Compound & Space group & System & Method & Remark & Result \\
\hline
TiAl3 & I4/mmm, #139 & vacancy-mediated migration of Os, Os substituting for Al together with an Al vacancy as the initial state, whose lowest-energy solute-vacancy complex places Os on an Ti site & RPBE on r²SCAN geometries & not checked against measurements; activation energies built on it missed their lab check & E_m in the (001) plane 1.51 eV; upper bound on the migration barrier for three-dimensional diffusion 1.87 eV; E_saddle,max (solute hops) − E_min (solute–vacancy pair) 1.51 eV \\
diffusion of the pair of substitutional Zn and a vacancy on Si sites in bulk C54 TiSi2 & - & - & DFT (PBEsol) & not checked against measurements & barrier to migration 0.92 eV \\
W2N & I4_1/amd, #141 & interstitial vanadium diffusion & DFT (r2SCAN) & not checked against measurements; the host's order may not be its lowest; the ideal crystal is unstable in this method & migration energy along [010] 0.18 eV; 3D migration barrier 0.62 eV; formation energy of the highest transition state for V migration, referenced to bulk V 6.33 eV \\
IrAl & Pm-3m & Ti migration by the vacancy mechanism, on Ir's site, paired with a vacancy of Ir & PBEsol on r²SCAN geometries & not checked against measurements; an upper bound; activation energies built on it missed their lab check & 3D migration barrier 4.78 eV; E_saddle,max (solute hops) − E_min (solute–vacancy pair) 2.27 eV \\
TiC & Fm-3m, #225 & Re_{i} migration & optB86b-vdW on r²SCAN geometries & not checked against measurements & 3D migration barrier 1.18 eV; formation energy of the highest transition state for Re migration, referenced to bulk Re 10.14 eV; ΔE (true interstitial − most stable form, on a host atom's site) 0.41 eV; migration barrier for purely interstitial diffusion, without occupying a host lattice site 1.33 eV \\
Ni2Si & Pnma, #62 & Co_{i} migration, cell setting with b < a < c & PBEsol on r²SCAN geometries & not checked against measurements & migration energy along [010] 0.40 eV; 3D migration barrier 0.50 eV; formation energy of the highest transition state for Co migration, referenced to bulk Co 3.80 eV; ΔE (true interstitial − most stable form, on a host atom's site) 0.12 eV; migration barrier for purely interstitial diffusion, without occupying a host lattice site 0.55 eV \\
Mo atom adsorbed on Si-terminated MoSi2(101) (C11b phase) & - & lowest-energy termination, no surface reconstruction & RPBE & the same calculation in r2SCAN missed its lab check on pure metals' adatoms; this ideal face wouldn't be stable in equilibrium & migration energy along [010] 0.88 eV \\
Ta4N5 & I4/m, #87 & Ga_{i} migration & PBEsol on r²SCAN geometries & not checked against measurements; a lower path may be missing & migration energy along [001] 4.29 eV; upper bound on the migration barrier for three-dimensional diffusion 5.07 eV; formation energy of the highest transition state for Ga migration, referenced to bulk Ga 7.11 eV \\
Zr adatom on ZrSi2(130) (C49 structure, Si-terminated) & - & lowest-energy termination, no surface reconstruction & RPBE & the same calculation in r2SCAN missed its lab check on pure metals' adatoms; its lowest form is Si vacancy plus Si adatom plus Zr adatom; a lower path may exist; may depend on the cell's size; uses lower magnetic states in which it wasn't relaxed; this ideal face wouldn't be stable in equilibrium & migration energy along [001] 0.98 eV; activation energy for diffusion along [001] (formation + migration), stoichiometric crystal at 300 °C 2.56 eV; TS energy along [001] relative to the unreconstructed defect 0.76 eV; diffusion barrier E_m perpendicular to [001] 2.47 eV; activation energy Q for diffusion transverse to [001], formation plus migration, at exact stoichiometry and 300 °C 4.04 eV; saddle-point energy for migration across [001] relative to the path's lowest metastable state 2.02 eV \\
HfB2 & P6/mmm, #191 & vacancy-mediated migration of Re, occupying the Hf lattice site, associated with a missing Hf atom & optB86b-vdW on r²SCAN geometries & not checked against measurements; activation energies built on it missed their lab check & E_m in the (001) plane 6.00 eV; upper bound on the migration barrier for three-dimensional diffusion 9.01 eV; E_saddle,max (solute hops) − E_min (solute–vacancy pair) 6.00 eV \\
Ta & Im-3m, #229 & Ir_{i} migration & optB86b-vdW on r²SCAN geometries & not checked against measurements; activation energies built on it missed their lab check & 3D migration barrier 0.10 eV \\
diffusion of the interstitial O along the (101) twin boundary in MnP-type NiSi & - & - & DFT (r2SCAN) & not checked against measurements; some host atoms leave their sites in the lowest form & migration energy along [010] 1.49 eV; migration energy along [-101] 1.74 eV; lowest-direction migration energy relative to bulk 0.93 eV; migration barrier in the easiest direction minus the bulk's, plus the segregation energy -1.01 eV \\
diffusion of the interstitial F along the Σ9 (221)[1-10] symmetric tilt grain boundary in CsCl-type RuAl & - & - & RPBE & not checked against measurements & migration energy along [1-10] 2.08 eV; migration energy along [11-4] 2.10 eV; lowest-direction migration energy relative to bulk 1.98 eV; migration barrier in the easiest direction minus the bulk's, plus the segregation energy -0.52 eV \\
Ni2Al3 & P-3m1, #164 & vacancy-mediated migration of Y, occupying the Al lattice site, associated with a missing Al atom & DFT (r2SCAN) & not checked against measurements; activation energies built on it missed their lab check & E_m in the (001) plane 2.70 eV; upper bound on the migration barrier for three-dimensional diffusion 3.08 eV; E_saddle,max (solute hops) − E_min (solute–vacancy pair) 2.70 eV \\
rutile GeO2 & P42/mnm & Hf migration by the vacancy mechanism, path: the lowest for long-range travel along one line, on Ge's site, paired with a vacancy of Ge, charge -4 & DFT (r2SCAN) & not checked against measurements & activation barrier for hopping 3.32 eV \\
diffusion of the interstitial N along the coincidence interface of tetragonal MoSi2(110) with Ti-terminated TiN(111) & - & 4:9 supercell match, relative rotation 0.1°, with the strain (0.9% and 0.6%) applied to TiN & DFT (r2SCAN) & this method missed its lab check; an idealized interface & migration energy along [-111] 1.96 eV; migration barrier in the plane, perpendicular to [-111] 1.96 eV; lowest-direction migration energy relative to bulk 1.00 eV; migration barrier in the easiest direction minus the bulk's, plus the segregation energy -2.81 eV \\